La3NiIn3Ge2 (P-62m), (10-10) surface, 6.5 Å film by r²SCAN => work function 3.06 eV